r²SCAN+rVV10 predicts that Ba-doped polar orthorhombic Hf0.5Zr0.5O2 (Pca2₁) with Ba on 3.12% of cation sites and charge-compensating vacancies on 1.56% of O sites ((111) film at +1% biaxial strain, one quasi-random Zr16Hf15BaO63 cell, uniform polarization reversal with oxygen crossing the cation planes, through Pbcm) (remark: this method missed its lab check; real films switch at far lower fields) has an intrinsic coercive field from the path's steepest slope (forward) of 16.7 MV/cm and an intrinsic coercive field from the path's steepest slope (backward) of 15.7 MV/cm. r²SCAN+rVV10 gives polar orthorhombic (Pca21) Hf0.5Zr0.5O2 with Ba on 3.12% of the cation sites and W on 3.12% of the cation sites (stress-free, one quasi-random Hf15Zr15BaWO64 cell, uniform polarization reversal with oxygen crossing the cation planes, through Pbcm) (remark: this method missed its lab check; real films switch at far lower fields) an intrinsic coercive field from the path's steepest slope (forward) of 15.2 MV/cm and an intrinsic coercive field from the path's steepest slope (backward) of 17.2 MV/cm. PBEsol predicts that vacancy-compensated HfO2:Y (space group Pca21, 12.5 at.% Y on a cation basis, 3.12% of O sites empty, dopants filling neighboring cation planes ⊥ c in turn) (stress-free, Hf28Y4O62 cell, uniform polarization reversal with the polar and spacer layers swapping roles) (remark: the same calculation in r2SCAN+rVV10 missed its lab check; a more distorted form of the stress-free polar phase is lower; real films switch at far lower fields) has an intrinsic coercive field from the path's steepest slope (forward) of 9.1 MV/cm and an intrinsic coercive field from the path's steepest slope (backward) of 6.5 MV/cm. r²SCAN+rVV10 gives Mg- and Ta-codoped o-ZrO2 (Pca2₁), Mg at 3.12% and Ta at 6.25% of the cation sublattice (stress-free, one quasi-random Zr29Ta2MgO64 cell, uniform polarization reversal with the polar and spacer layers swapping roles) (remark: this method missed its lab check; another path to the same state is lower; real films switch at far lower fields) an intrinsic coercive field from the path's steepest slope (forward) of 12.5 MV/cm and an intrinsic coercive field from the path's steepest slope (backward) of 13.4 MV/cm. LDA gives polar orthorhombic (Pca21) HfO2 with Si on 3.12% of the cation sites and Ce on 3.12% of the cation sites (stress-free, one quasi-random Hf30SiCeO64 cell, uniform polarization reversal with oxygen crossing the cation planes, through Pbcm) (remark: the same calculation in r2SCAN+rVV10 missed its lab check; real films switch at far lower fields) an intrinsic coercive field from the path's steepest slope (forward) of 20.1 MV/cm and an intrinsic coercive field from the path's steepest slope (backward) of 18.8 MV/cm. r2SCAN gives polar orthorhombic (Pca21) Hf0.5Zr0.5O2 with S on 6.25% of the anion sites (stress-free, one quasi-random Hf16Zr16O60S4 cell, uniform polarization reversal with oxygen crossing the cation planes, through Pbcm) (remark: the same calculation in r2SCAN+rVV10 missed its lab check; real films switch at far lower fields) an intrinsic coercive field from the path's steepest slope (forward) of 9.0 MV/cm and an intrinsic coercive field from the path's steepest slope (backward) of 9.1 MV/cm. r²SCAN+rVV10 gives Nd-doped polar orthorhombic ZrO2 (Pca2₁) with Nd on 6.25% of cation sites and charge-compensating vacancies on 1.56% of O sites ((001) film at +2% biaxial strain, one quasi-random Zr30Nd2O63 cell, uniform polarization reversal with oxygen crossing the cation planes, through Pbcm) (remark: this method missed its lab check; real films switch at far lower fields) an intrinsic coercive field from the path's steepest slope (forward) of 14.0 MV/cm and an intrinsic coercive field from the path's steepest slope (backward) of 13.5 MV/cm. r2SCAN gives Sc- and V-codoped o-ZrO2 (Pca2₁), Sc at 3.12% and V at 3.12% of the cation sublattice (stress-free, one quasi-random Zr30ScVO64 cell, uniform polarization reversal with oxygen crossing the cation planes, through Pbcm) (remark: the same calculation in r2SCAN+rVV10 missed its lab check; real films switch at far lower fields) an intrinsic coercive field from the path's steepest slope (forward) of 12.8 MV/cm and an intrinsic coercive field from the path's steepest slope (backward) of 12.9 MV/cm. LDA gives Ag-doped polar orthorhombic HfO2 (Pca2₁) with Ag on 6.25% of cation sites and charge-compensating vacancies on 4.69% of O sites (stress-free, one quasi-random Hf30Ag2O61 cell, uniform polarization reversal with oxygen crossing the cation planes, through Pbcm) (remark: the same calculation in r2SCAN+rVV10 missed its lab check; real films switch at far lower fields) an intrinsic coercive field from the path's steepest slope (forward) of 24.7 MV/cm and an intrinsic coercive field from the path's steepest slope (backward) of 17.0 MV/cm. r2SCAN predicts that wurtzite ZnO with 25% Be on the cation sublattice ((0001) film at +1% biaxial strain, one quasi-random Zn36Be12O48 cell, uniform polarization reversal through the layered hexagonal structure) (remark: the same calculation in r2SCAN+rVV10 missed its lab check; real films switch at far lower fields) has an intrinsic coercive field from the path's steepest slope (forward) of 26.6 MV/cm and an intrinsic coercive field from the path's steepest slope (backward) of 28.0 MV/cm. r2SCAN gives polar Pca2₁ ZrO2 with cation-site Ta and anion-site N fractions of 6.25% and 3.12% respectively (stress-free, one quasi-random Zr30Ta2O62N2 cell, uniform polarization reversal with oxygen crossing the cation planes, through Pbcm) (remark: the same calculation in r2SCAN+rVV10 missed its lab check; real films switch at far lower fields) an intrinsic coercive field from the path's steepest slope (forward) of 14.7 MV/cm and an intrinsic coercive field from the path's steepest slope (backward) of 14.2 MV/cm. r²SCAN+rVV10 predicts that magnesium- and titanium-codoped wurtzite AlN, with 8.33% and 8.33% of cation sites occupied, respectively ((0001) film at +1% biaxial strain, one quasi-random Al40Mg4Ti4N48 cell, uniform polarization reversal through the layered hexagonal structure) (remark: this method missed its lab check; real films switch at far lower fields) has an intrinsic coercive field from the path's steepest slope (forward) of 25.6 MV/cm and an intrinsic coercive field from the path's steepest slope (backward) of 24.4 MV/cm. r2SCAN predicts that Ga-doped polar orthorhombic Hf0.5Zr0.5O2 (Pca2₁) with Ga on 12.5% of cation sites and charge-compensating vacancies on 3.12% of O sites ((001) film at -2% biaxial strain, one quasi-random Hf14Zr14Ga4O62 cell, uniform polarization reversal with the polar and spacer layers swapping roles) (remark: the same calculation in r2SCAN+rVV10 missed its lab check; real films switch at far lower fields) has an intrinsic coercive field from the path's steepest slope (forward) of 10.5 MV/cm and an intrinsic coercive field from the path's steepest slope (backward) of 23.0 MV/cm. r2SCAN predicts that Y- and V-codoped o-HfO2 (Pca2₁), Y at 9.38% and V at 9.38% of the cation sublattice (stress-free, one quasi-random Hf26Y3V3O64 cell, uniform polarization reversal with the polar and spacer layers swapping roles) (remark: the same calculation in r2SCAN+rVV10 missed its lab check; another path to the same state is lower; real films switch at far lower fields) has an intrinsic coercive field from the path's steepest slope (forward) of 9.8 MV/cm and an intrinsic coercive field from the path's steepest slope (backward) of 6.0 MV/cm. r²SCAN+rVV10 gives wurtzite AlN with Zn on 16.7% of the cation sites and Si on 16.7% of the cation sites ((0001) film at -2% biaxial strain, one quasi-random Al32Zn8Si8N48 cell, uniform polarization reversal through the layered hexagonal structure) (remark: this method missed its lab check; real films switch at far lower fields) an intrinsic coercive field from the path's steepest slope (forward) of 54.4 MV/cm and an intrinsic coercive field from the path's steepest slope (backward) of 56.0 MV/cm. PBEsol predicts that nitrogen-doped polar orthorhombic ZrO2 (space group Pca2_1), N on 3.12% of anion sites, compensating V_O on 1.56% of O sites ((001) film at 0% biaxial strain, Zr32O61N2 cell, uniform polarization reversal with the polar and spacer layers swapping roles) (remark: the same calculation in r2SCAN+rVV10 missed its lab check; real films switch at far lower fields) has an intrinsic coercive field from the path's steepest slope (forward) of 9.3 MV/cm and an intrinsic coercive field from the path's steepest slope (backward) of 5.0 MV/cm.